Relaxed structures from a DFT study of C on Si's site at the C core of the Frank partial of vacancy type in SiC (P63mc)

They can include metastable forms and reference structures, such as a clean host or a free molecule. Learned potentials proposed many of the starting structures, and made any amorphous part.

The defect in the dipole's cell (C361Si359), relaxed in r2SCAN:
720
Lattice="15.9459 -19.0004 0.0069 16.0182 19.0004 0.1043 0 0 12.3107" pbc="T T T"
C 15.935 -9.072 0.032
Si 19.475 -8.438 0.048
Si 10.653 -5.558 0.022
C 14.192 -6.481 0.055
C 19.481 -6.549 0.072
Si 15.979 -5.926 0.071
Si 21.235 -5.869 0.074
C 16.025 -4.055 0.108
C 21.251 -4.002 0.095
C 10.691 -3.687 0.076
Si 17.789 -3.437 0.112
Si 12.526 -3.31 0.112
Si 10.757 3.756 0.124
Si 21.251 3.99 0.145
Si 16.036 4.059 0.147
C 10.699 5.608 0.098
Si 7.129 5.726 0.057
C 16.014 5.932 0.118
C 21.279 5.851 0.105
Si 12.467 6.379 0.108
Si 17.774 6.573 0.112
C 7.132 7.64 0.058
C 12.472 8.256 0.089
C 17.771 8.464 0.089
Si 10.663 8.679 0.079
Si 15.994 9.081 0.088
C 17.865 -1.563 0.15
C 12.633 -1.474 0.196
Si 16.123 -0.931 0.162
Si 21.356 -0.915 0.15
C 16.118 0.934 0.19
C 10.917 0.975 0.232
Si 14.382 1.557 0.199
Si 19.538 1.551 0.22
C 14.297 3.415 0.153
C 19.495 3.422 0.153
Si 10.904 -0.822 0.276
C 21.275 0.915 0.303
Si 6.423 0.245 1.252
C 25.258 0.46 1.345
C 7.99 -3.329 1.429
C 2.631 -2.901 1.448
Si 4.462 -2.304 1.428
C 4.524 -0.359 1.36
Si 0.797 0.323 1.428
C 16.789 -16.754 1.47
C 18.623 -14.204 1.518
C 13.236 -14.036 1.501
Si 15.035 -13.488 1.513
Si 20.413 -13.526 1.543
C 15.043 -11.569 1.543
C 9.733 -11.096 1.52
Si 13.287 -10.819 1.538
C 7.945 -8.385 1.505
Si 11.513 -8.141 1.542
C 6.16 -5.679 1.482
Si 7.964 -5.229 1.471
Si 24.227 -1.105 1.538
C 30.897 -0.306 1.538
Si 27.187 0.531 1.479
C 6.379 2.26 1.478
Si 2.674 2.873 1.47
C 20.404 -11.596 1.569
Si 18.611 -11 1.56
C 18.599 -9.099 1.581
C 13.265 -8.926 1.557
C 23.927 -8.754 1.596
Si 16.83 -8.456 1.578
Si 22.12 -8.312 1.593
C 16.842 -6.566 1.606
C 22.118 -6.442 1.609
C 11.514 -6.256 1.561
Si 18.609 -5.938 1.615
Si 13.333 -5.822 1.594
Si 23.865 -5.714 1.599
C 18.643 -4.064 1.643
C 13.386 -3.97 1.639
C 23.843 -3.893 1.597
Si 20.393 -3.406 1.642
Si 9.808 -3.027 1.635
Si 25.496 -2.978 1.591
C 29.11 -2.933 1.566
C 27.368 2.522 1.562
Si 29.19 3.027 1.576
Si 8.092 3.205 1.578
Si 23.88 3.801 1.576
C 8.061 5.155 1.579
C 23.935 5.648 1.589
Si 25.756 6.006 1.602
Si 9.785 6.085 1.629
Si 20.418 6.509 1.642
C 9.801 7.973 1.617
Si 7.987 8.365 1.595
C 15.126 8.424 1.63
C 20.42 8.391 1.621
Si 23.996 8.725 1.61
Si 13.332 8.943 1.625
Si 18.657 9.078 1.623
C 13.321 10.842 1.604
C 18.642 10.976 1.605
Si 11.511 11.297 1.598
Si 22.201 11.414 1.605
Si 16.859 11.634 1.602
C 11.496 13.213 1.587
C 16.841 13.556 1.582
Si 13.217 14.088 1.579
Si 18.639 14.174 1.579
Si 14.973 16.755 1.555
Si 15.172 -3.411 1.651
C 15.256 -1.545 1.694
C 20.486 -1.545 1.683
Si 13.522 -0.906 1.722
Si 18.726 -0.937 1.693
C 13.514 0.936 1.725
C 18.691 0.928 1.748
Si 16.953 1.564 1.726
C 11.676 3.337 1.691
C 16.897 3.44 1.69
C 22.095 3.359 1.688
Si 13.411 3.994 1.686
Si 18.643 4.056 1.687
C 13.375 5.844 1.654
C 18.644 5.932 1.655
Si 15.129 6.538 1.652
C 9.882 -1.193 1.846
Si 11.761 1.524 1.772
Si 22.167 1.514 1.881
C 8.706 -0.279 2.297
C 7.256 -0.648 2.684
Si 24.479 1.275 2.832
Si 7.141 -2.565 2.93
Si 3.58 0.299 2.921
C 14.044 -16.691 3.005
Si 15.879 -16.099 3.014
C 15.917 -14.173 3.047
Si 12.385 -13.296 3.045
Si 8.846 -7.849 3.045
C 8.829 -5.952 3.028
Si 5.299 -4.965 3.014
C 5.319 -3.037 2.979
C 1.725 -0.327 2.957
C 28.061 -0.269 3.04
C 3.6 2.232 2.998
Si 5.423 2.897 3.021
Si 17.718 -13.559 3.061
C 17.719 -11.639 3.092
C 12.386 -11.381 3.072
Si 15.944 -10.969 3.087
Si 21.272 -10.898 3.114
Si 10.639 -10.566 3.063
C 15.935 -9.072 3.11
C 21.256 -9.006 3.127
C 10.601 -8.674 3.075
Si 14.177 -8.362 3.103
Si 19.476 -8.44 3.126
Si 24.799 -8.045 3.136
C 19.481 -6.55 3.15
C 14.191 -6.482 3.13
C 24.799 -6.173 3.136
Si 15.978 -5.927 3.147
Si 10.657 -5.574 3.107
Si 26.521 -5.27 3.132
Si 22.989 -3.319 3.135
C 26.492 -3.339 3.127
Si 28.158 -2.334 3.1
C 23.153 -1.422 3.11
Si 29.964 0.356 3.074
C 24.7 3.093 3.094
Si 26.546 3.326 3.112
C 5.395 4.859 3.07
C 26.604 5.249 3.137
Si 7.138 5.71 3.114
Si 23.077 6.33 3.14
C 7.137 7.629 3.123
C 23.079 8.205 3.148
C 10.664 10.56 3.137
C 21.303 10.845 3.146
C 15.975 10.982 3.145
Si 14.175 11.553 3.139
Si 19.534 11.581 3.143
C 14.147 13.494 3.121
C 19.518 13.495 3.123
Si 15.928 14.188 3.118
C 15.903 16.117 3.097
Si 17.729 16.749 3.087
Si 21.235 -5.869 3.151
C 16.023 -4.055 3.183
C 21.251 -4.002 3.172
C 10.704 -3.713 3.164
Si 17.788 -3.437 3.187
Si 12.541 -3.332 3.189
C 17.862 -1.563 3.225
Si 16.119 -0.933 3.234
Si 21.355 -0.915 3.227
C 8.997 2.853 3.179
C 14.292 3.412 3.228
C 19.494 3.422 3.23
Si 10.734 3.751 3.219
Si 21.251 3.99 3.222
Si 16.032 4.057 3.223
C 10.693 5.607 3.183
C 16.012 5.93 3.195
C 21.278 5.851 3.183
Si 12.461 6.377 3.188
Si 17.773 6.571 3.19
C 12.471 8.254 3.168
C 17.77 8.464 3.167
Si 10.662 8.678 3.155
Si 21.323 8.955 3.157
Si 15.994 9.079 3.165
C 12.674 -1.506 3.266
Si 10.959 -0.869 3.328
C 16.104 0.932 3.257
Si 14.361 1.552 3.263
Si 19.537 1.551 3.296
C 11.024 0.918 3.351
C 21.274 0.915 3.38
Si 9.21 1.021 3.47
Si 6.345 0.197 4.326
C 4.488 -0.371 4.436
C 25.258 0.46 4.423
C 16.789 -16.754 4.547
C 7.99 -3.331 4.505
C 2.621 -2.908 4.528
Si 4.447 -2.32 4.505
Si 0.794 0.322 4.505
Si 2.673 2.873 4.545
C 18.625 -14.204 4.594
C 13.236 -14.036 4.579
Si 15.035 -13.488 4.591
Si 20.415 -13.525 4.617
C 15.044 -11.569 4.621
C 20.406 -11.594 4.645
C 9.733 -11.096 4.599
Si 18.611 -10.999 4.637
Si 13.288 -10.82 4.616
C 13.266 -8.927 4.635
C 7.945 -8.387 4.584
Si 11.514 -8.145 4.622
C 11.518 -6.264 4.644
C 6.16 -5.681 4.56
Si 7.966 -5.232 4.552
C 29.109 -2.933 4.644
Si 24.226 -1.105 4.616
C 30.896 -0.306 4.616
Si 27.187 0.531 4.557
C 6.355 2.271 4.554
C 27.368 2.521 4.64
Si 14.972 16.754 4.633
C 18.599 -9.098 4.658
C 23.925 -8.755 4.671
Si 16.83 -8.456 4.655
Si 22.119 -8.311 4.67
C 16.841 -6.566 4.683
C 22.117 -6.441 4.687
Si 18.608 -5.938 4.691
Si 13.336 -5.828 4.675
Si 23.865 -5.714 4.676
C 18.642 -4.064 4.72
C 13.392 -3.979 4.722
C 23.842 -3.893 4.674
Si 15.177 -3.415 4.73
Si 20.393 -3.406 4.719
Si 9.808 -3.011 4.703
Si 25.496 -2.978 4.669
Si 29.191 3.027 4.653
Si 8.041 3.297 4.691
Si 23.88 3.801 4.654
C 8.037 5.208 4.681
C 23.935 5.648 4.667
C 13.375 5.842 4.732
C 18.643 5.931 4.732
Si 25.757 6.005 4.68
Si 9.781 6.096 4.712
Si 15.128 6.537 4.73
Si 20.417 6.508 4.72
C 9.8 7.979 4.697
Si 7.985 8.364 4.67
C 15.126 8.423 4.708
C 20.419 8.39 4.7
Si 23.996 8.724 4.689
Si 13.332 8.942 4.703
Si 18.657 9.076 4.703
C 13.32 10.842 4.682
C 18.641 10.973 4.686
Si 11.511 11.297 4.675
Si 22.201 11.412 4.684
Si 16.857 11.632 4.681
C 11.496 13.213 4.664
C 16.838 13.554 4.662
Si 13.217 14.088 4.657
Si 18.634 14.168 4.657
C 15.268 -1.551 4.774
C 20.485 -1.544 4.759
Si 13.539 -0.913 4.801
Si 18.725 -0.937 4.768
C 13.556 0.929 4.821
C 18.688 0.928 4.822
Si 16.949 1.562 4.797
C 11.68 3.323 4.767
C 16.896 3.439 4.765
C 22.095 3.359 4.765
Si 13.411 3.991 4.763
Si 18.642 4.055 4.763
C 9.938 -1.178 4.905
Si 11.816 1.508 4.866
Si 22.167 1.514 4.958
C 8.755 -0.075 5.162
C 7.281 -0.567 5.723
Si 24.479 1.275 5.909
Si 7.175 -2.516 5.997
C 1.72 -0.327 6.037
Si 3.568 0.299 6.004
C 14.045 -16.691 6.083
Si 15.879 -16.099 6.092
C 15.918 -14.173 6.124
Si 17.719 -13.558 6.138
Si 12.385 -13.296 6.123
Si 10.639 -10.566 6.142
Si 8.847 -7.848 6.124
C 8.831 -5.95 6.107
Si 5.31 -4.951 6.091
C 5.341 -3.01 6.055
C 28.061 -0.269 6.118
C 3.592 2.232 6.078
Si 5.41 2.901 6.1
C 17.72 -11.638 6.169
C 12.386 -11.381 6.15
Si 15.945 -10.969 6.165
Si 21.267 -10.889 6.193
C 15.936 -9.072 6.188
C 21.252 -9 6.204
C 10.601 -8.674 6.155
Si 14.178 -8.362 6.182
Si 19.473 -8.436 6.203
Si 24.798 -8.045 6.213
C 14.193 -6.484 6.211
C 19.479 -6.548 6.227
C 24.799 -6.173 6.214
Si 15.979 -5.927 6.227
Si 21.234 -5.868 6.229
Si 10.658 -5.568 6.183
Si 26.521 -5.27 6.21
C 21.25 -4.001 6.249
C 10.704 -3.704 6.237
Si 22.989 -3.318 6.213
C 26.492 -3.339 6.205
Si 28.158 -2.334 6.178
C 23.152 -1.421 6.187
Si 29.964 0.356 6.152
C 24.7 3.093 6.171
Si 26.546 3.326 6.189
C 5.389 4.866 6.15
C 26.604 5.249 6.214
Si 7.121 5.743 6.205
Si 23.077 6.331 6.218
C 7.129 7.651 6.208
C 23.079 8.205 6.227
C 12.471 8.255 6.246
C 17.77 8.463 6.246
Si 10.662 8.681 6.234
Si 21.323 8.956 6.236
Si 15.994 9.079 6.243
C 10.664 10.562 6.215
C 21.304 10.846 6.225
C 15.975 10.982 6.223
Si 14.175 11.553 6.217
Si 19.538 11.585 6.22
C 14.146 13.494 6.199
C 19.526 13.504 6.2
Si 15.927 14.188 6.196
C 15.901 16.117 6.176
Si 17.725 16.748 6.167
C 16.026 -4.057 6.263
Si 17.79 -3.437 6.266
Si 12.543 -3.331 6.266
C 17.868 -1.564 6.304
C 12.686 -1.506 6.346
Si 16.127 -0.934 6.314
Si 21.354 -0.915 6.305
C 16.122 0.931 6.34
Si 14.387 1.553 6.348
C 8.994 2.868 6.258
C 14.297 3.412 6.305
C 19.494 3.421 6.307
Si 10.737 3.75 6.294
Si 21.25 3.99 6.3
Si 16.035 4.058 6.3
C 10.693 5.608 6.26
C 16.014 5.931 6.273
C 21.278 5.851 6.261
Si 12.462 6.377 6.265
Si 17.774 6.571 6.268
Si 10.975 -0.865 6.402
C 11.043 0.924 6.439
Si 19.535 1.55 6.372
C 21.273 0.915 6.456
Si 9.225 1.033 6.564
Si 6.361 0.23 7.403
C 4.498 -0.359 7.511
C 25.259 0.459 7.501
C 16.787 -16.754 7.626
C 6.164 -5.673 7.637
Si 7.968 -5.219 7.628
C 7.996 -3.312 7.579
C 2.627 -2.902 7.604
Si 4.456 -2.307 7.582
Si 0.795 0.323 7.586
Si 27.187 0.531 7.634
C 6.356 2.286 7.632
Si 2.67 2.874 7.625
C 18.623 -14.203 7.673
C 13.236 -14.036 7.657
Si 15.035 -13.488 7.668
Si 20.411 -13.521 7.697
C 15.044 -11.568 7.698
C 20.404 -11.591 7.724
C 9.732 -11.096 7.677
Si 18.61 -10.998 7.715
Si 13.288 -10.819 7.694
C 18.598 -9.097 7.736
C 13.265 -8.925 7.714
Si 16.83 -8.456 7.734
C 7.946 -8.383 7.663
Si 22.118 -8.309 7.749
Si 11.513 -8.139 7.701
C 11.515 -6.255 7.724
Si 25.496 -2.978 7.746
C 29.11 -2.933 7.722
Si 24.226 -1.105 7.693
C 30.896 -0.306 7.696
C 27.368 2.521 7.718
Si 29.191 3.027 7.731
Si 23.879 3.801 7.732
C 23.935 5.648 7.744
C 11.495 13.214 7.742
C 16.841 13.556 7.739
Si 13.217 14.088 7.735
Si 18.638 14.174 7.734
Si 14.973 16.755 7.712
C 23.924 -8.751 7.752
C 16.841 -6.566 7.762
C 22.116 -6.44 7.765
Si 18.608 -5.937 7.77
Si 13.336 -5.825 7.754
Si 23.864 -5.714 7.754
C 18.642 -4.064 7.799
C 13.391 -3.975 7.802
C 23.842 -3.893 7.752
Si 15.177 -3.414 7.809
Si 20.393 -3.406 7.797
Si 9.813 -3 7.78
C 20.486 -1.545 7.838
Si 18.726 -0.938 7.848
Si 8.042 3.317 7.765
C 11.689 3.331 7.842
C 16.899 3.439 7.843
C 22.094 3.359 7.843
Si 13.418 3.996 7.839
Si 18.644 4.056 7.841
C 8.032 5.223 7.759
C 13.378 5.846 7.809
C 18.644 5.932 7.81
Si 25.756 6.006 7.758
Si 9.781 6.1 7.789
Si 15.131 6.539 7.807
Si 20.418 6.509 7.798
C 9.8 7.983 7.775
Si 7.984 8.37 7.753
C 15.126 8.425 7.786
C 20.42 8.392 7.778
Si 23.996 8.726 7.767
Si 13.332 8.944 7.781
Si 18.657 9.078 7.78
C 13.32 10.843 7.76
C 18.642 10.977 7.763
Si 11.511 11.298 7.753
Si 22.203 11.417 7.761
Si 16.859 11.634 7.758
C 15.273 -1.55 7.854
Si 13.547 -0.909 7.88
C 13.573 0.932 7.9
C 18.694 0.927 7.902
Si 11.839 1.518 7.941
Si 16.958 1.562 7.879
C 9.947 -1.169 7.977
Si 22.166 1.513 8.034
C 8.768 -0.065 8.227
C 7.29 -0.547 8.803
Si 24.479 1.275 8.987
C 5.347 -3.001 9.131
Si 7.178 -2.5 9.072
C 1.729 -0.324 9.117
Si 3.583 0.304 9.085
C 14.044 -16.691 9.161
Si 15.879 -16.098 9.171
C 15.917 -14.173 9.203
Si 17.718 -13.558 9.217
Si 12.385 -13.295 9.2
C 17.72 -11.638 9.247
C 12.385 -11.381 9.228
Si 15.944 -10.968 9.243
Si 10.639 -10.564 9.219
C 10.6 -8.672 9.232
Si 8.847 -7.841 9.201
C 8.831 -5.938 9.185
Si 5.313 -4.944 9.168
C 28.061 -0.269 9.196
Si 29.964 0.356 9.231
C 3.594 2.236 9.156
Si 5.41 2.91 9.178
C 24.7 3.093 9.249
C 5.388 4.87 9.229
Si 17.732 16.752 9.246
Si 21.267 -10.89 9.273
C 15.935 -9.072 9.266
C 21.253 -9.001 9.283
Si 14.177 -8.36 9.261
Si 19.474 -8.437 9.281
Si 24.798 -8.044 9.292
C 14.192 -6.481 9.291
C 19.48 -6.548 9.305
C 24.799 -6.172 9.292
Si 15.979 -5.926 9.305
Si 21.235 -5.868 9.307
Si 10.656 -5.553 9.265
Si 26.52 -5.269 9.288
C 16.025 -4.055 9.343
C 21.251 -4.001 9.327
C 10.699 -3.679 9.323
Si 17.79 -3.437 9.345
Si 12.541 -3.321 9.345
Si 22.989 -3.318 9.291
C 26.492 -3.338 9.282
Si 28.158 -2.333 9.256
C 23.153 -1.422 9.265
C 9.005 2.887 9.315
Si 26.546 3.326 9.267
C 26.604 5.249 9.292
C 10.697 5.613 9.335
Si 7.123 5.739 9.291
C 21.279 5.851 9.339
Si 23.077 6.331 9.295
Si 12.465 6.38 9.342
Si 17.775 6.573 9.345
C 7.131 7.648 9.292
C 23.079 8.206 9.304
C 12.472 8.257 9.323
C 17.771 8.465 9.323
Si 10.662 8.682 9.312
Si 21.323 8.959 9.313
Si 15.995 9.081 9.321
C 10.664 10.563 9.294
C 21.305 10.85 9.302
C 15.976 10.984 9.301
Si 14.176 11.554 9.295
Si 19.54 11.589 9.298
C 14.148 13.495 9.277
C 19.529 13.509 9.277
Si 15.93 14.19 9.274
C 15.906 16.119 9.254
C 17.866 -1.564 9.385
C 12.685 -1.497 9.424
Si 16.125 -0.933 9.396
Si 21.356 -0.915 9.383
C 16.126 0.931 9.421
Si 14.394 1.555 9.428
C 14.303 3.414 9.382
C 19.494 3.421 9.386
Si 10.746 3.758 9.366
Si 21.251 3.99 9.378
Si 16.039 4.059 9.378
C 16.016 5.932 9.35
Si 10.977 -0.844 9.481
C 11.057 0.941 9.501
C 21.275 0.915 9.535
Si 19.538 1.551 9.452
Si 9.242 1.068 9.615
Si 6.392 0.263 10.495
C 4.523 -0.353 10.593
C 25.258 0.46 10.579
C 16.789 -16.753 10.704
C 13.236 -14.036 10.734
Si 15.035 -13.487 10.746
C 7.946 -8.382 10.738
C 6.168 -5.666 10.715
Si 7.97 -5.208 10.707
C 7.993 -3.294 10.659
C 2.635 -2.897 10.683
Si 4.468 -2.298 10.661
Si 0.799 0.324 10.664
Si 27.187 0.531 10.712
C 6.36 2.294 10.703
Si 2.673 2.874 10.705
C 18.623 -14.203 10.752
Si 20.412 -13.524 10.778
C 15.043 -11.568 10.776
C 20.404 -11.594 10.804
C 9.732 -11.095 10.754
Si 18.61 -10.999 10.794
Si 13.287 -10.819 10.771
C 18.599 -9.098 10.814
C 13.265 -8.925 10.791
C 23.925 -8.752 10.83
Si 16.83 -8.456 10.812
Si 22.119 -8.31 10.827
Si 11.513 -8.139 10.776
C 16.842 -6.566 10.84
C 22.117 -6.441 10.843
C 11.515 -6.254 10.798
Si 18.609 -5.938 10.848
Si 13.334 -5.82 10.832
Si 23.865 -5.714 10.832
C 23.842 -3.893 10.83
Si 25.496 -2.978 10.824
C 29.11 -2.932 10.799
Si 24.227 -1.105 10.771
C 30.898 -0.305 10.773
C 27.368 2.522 10.796
Si 29.19 3.027 10.809
Si 8.058 3.294 10.835
Si 23.88 3.801 10.809
C 8.042 5.204 10.845
C 23.935 5.648 10.822
Si 25.756 6.006 10.835
Si 7.984 8.369 10.833
Si 23.996 8.727 10.844
C 13.321 10.843 10.837
C 18.644 10.979 10.841
Si 11.511 11.298 10.831
Si 22.204 11.421 10.838
Si 16.86 11.636 10.836
C 11.496 13.214 10.82
C 16.844 13.559 10.817
Si 13.217 14.089 10.812
Si 18.642 14.178 10.812
Si 14.974 16.756 10.789
C 18.643 -4.064 10.877
C 13.386 -3.967 10.883
Si 15.174 -3.412 10.888
Si 20.394 -3.406 10.875
Si 9.797 -2.953 10.864
C 15.262 -1.548 10.936
C 20.487 -1.545 10.916
Si 18.727 -0.937 10.927
C 11.7 3.331 10.914
C 16.898 3.44 10.923
C 22.094 3.359 10.921
Si 13.425 3.998 10.915
Si 18.644 4.056 10.92
C 13.38 5.847 10.885
C 18.644 5.932 10.888
Si 9.784 6.098 10.866
Si 15.132 6.541 10.884
Si 20.418 6.509 10.875
C 9.8 7.981 10.852
C 15.127 8.426 10.863
C 20.42 8.392 10.855
Si 13.333 8.944 10.858
Si 18.658 9.08 10.858
Si 13.532 -0.908 10.965
C 13.574 0.931 10.98
C 18.693 0.928 10.982
Si 11.848 1.519 11.005
Si 16.956 1.564 10.961
C 9.926 -1.095 11.062
Si 22.167 1.514 11.113
C 8.821 0.143 11.377
C 7.359 -0.444 11.923
Si 24.479 1.275 12.065
C 14.044 -16.691 12.238
Si 15.879 -16.098 12.248
Si 5.321 -4.936 12.247
C 5.364 -2.982 12.211
Si 7.207 -2.468 12.162
C 1.731 -0.324 12.193
Si 3.59 0.301 12.164
C 3.601 2.233 12.235
C 15.917 -14.173 12.28
Si 17.717 -13.558 12.295
Si 12.384 -13.295 12.278
C 17.719 -11.638 12.325
C 12.385 -11.381 12.305
Si 15.944 -10.968 12.32
Si 10.639 -10.565 12.296
C 10.6 -8.673 12.307
Si 14.177 -8.361 12.337
Si 8.847 -7.845 12.277
C 8.829 -5.945 12.259
Si 28.158 -2.333 12.333
C 23.153 -1.422 12.343
C 28.061 -0.269 12.273
Si 29.964 0.356 12.307
C 9.478 1.24 12.297
C 9.076 2.72 12.344
Si 5.422 2.898 12.259
C 24.7 3.093 12.327
Si 26.546 3.326 12.345
C 5.392 4.861 12.31
C 15.905 16.119 12.33
Si 17.732 16.752 12.322
Si 21.269 -10.893 12.351
C 21.255 -9.003 12.36
Si 24.799 -8.044 12.37
C 24.8 -6.173 12.37
Si 26.521 -5.269 12.366
Si 22.989 -3.318 12.368
C 26.492 -3.338 12.36
C 26.604 5.249 12.37
Si 23.077 6.331 12.372
C 23.079 8.206 12.38
Si 21.323 8.958 12.389
C 10.664 10.561 12.371
C 21.305 10.848 12.377
C 15.976 10.983 12.378
Si 14.176 11.554 12.373
Si 19.542 11.591 12.375
C 14.148 13.495 12.354
C 19.535 13.514 12.355
Si 15.93 14.19 12.351
